Calculated properties

[r2SCAN + spin-orbit coupling] Cs₃AuHF (No. 11): valence-band spin splitting = 0.00 meV, spin-splitting coefficient α_VB = 0.00 eV Å, magnitude of the conduction-band spin splitting = 0.00 meV, CB spin-splitting coefficient α = 0.00 eV Å
[DFT-r2SCAN] Mg-Ru-In compound Mg₂RuIn (No. 44): average volume per atom = 17.5 Å³ per atom
[DFT-r2SCAN] AgAu2Sn4 (C2/m): average Bader volume of Ag = 20.0 Å³, average Bader volume of Au = 25.6 Å³, average Bader volume of Sn = 24.6 Å³
[r2SCAN+U] actinium cadmium manganese oxide Ac₂CdMnO₆ (No. 12): hole effective mass m_h* at 18° from [001] = 1.8 m_e, hole effective mass at 18° from the normal to the bc plane = 2.0 m_e, m_h* (∥ b) = 2.4 m_e
[DFT-r2SCAN] barium strontium niobium oxide Ba₅Sr₂Nb₃O₁₅ (No. 79): 5d-projected local density of states at the Fermi level per eV per barium atom = 0.033, 4d-projected local density of states at the Fermi level per eV per strontium atom = 0.040, 4d-projected local density of states at the Fermi level per eV per niobium atom = 0.010, 2p-projected local density of states at the Fermi level per eV per oxygen atom = 0.60
[DFT-r2SCAN] Ca₂Ru₂BP₂ (No. 12): stiffness coefficient c44 = 48.3 GPa, stiffness coefficient c55 = 42.7 GPa, stiffness coefficient c66 = 34.9 GPa, stiffness coefficient c15 = 4.1 GPa, stiffness coefficient c25 = 17.2 GPa, stiffness coefficient c35 = -18.3 GPa
[r2SCAN+rVV10] lanthanum iron phosphide LaFeP (No. 129): plasmonic quality factor −ε_1/ε_2 at 633 nm = 0.01, fraction of incident sunlight absorbed by an opaque specimen = 47 %, luminous transmittance T_lum for a 10 nm thin film = 29 %, width of the hyperbolic region = 0.00 eV, avg. Im ε_inter for λ from 800 to 2500 nm = 28
[DFT-r2SCAN] Ti-Ni-Pd compound Ti₂NiPd (No. 25): average Bader volume of Ti = 10.5 Å³, average Bader volume of Ni = 16.9 Å³, average Bader volume of Pd = 19.8 Å³
[DFT-r2SCAN] calcium gallium oxide CaGa₄O₇ (No. 31): calculated direct gap E_g^dir = 3.39 eV
[r2SCAN+U] FeP3O11 (C2/c): spacing between the uppermost valence band and the next one of like spin = 0.00 eV
[DFT-r2SCAN] LaLuO2 (R-3m): reflectivity (450 nm) = 49 %, reflectivity (550 nm) = 70 %, reflectivity (633 nm) = 73 %, reflectivity (650 nm) = 73 %
[DFT-r2SCAN] Pd2PtAu3 (P-1): average Bader volume of Pd = 14.9 Å³, average Bader volume of Pt = 16.9 Å³, average Bader volume of Au = 16.9 Å³